HfTaSeTe₃ in Pm | r²SCAN | near-Fermi-level density of states (DOS, window half-width ≈ 0.2 eV): 0.446 states/eV per atom
LaInO3 in Pm-3m | HSE06 | strong optical absorption onset E_onset at 10 μm⁻¹: 5.350 eV | reflectance at 589 nm: 12.23 % | optical constant n at 589 nm: 2.076 | extinction coefficient at 589 nm: 0.000 | optical constant n at 193 nm: 2.580 | extinction coefficient at 193 nm: 1.331
Hg₄ZnSeTe₄ in I4̄m2, -1% equibiaxial strain in (001) | GGA-PBEsol | strain-induced change in total energy: 0.912 meV atom⁻¹ | average in-plane stress (tensile positive): -0.442 GPa
Hf2ZrSiS8 in P-42m | GGA-PBEsol (remark: doubtful) | mh* (harmonic average over directions): 0.864 m0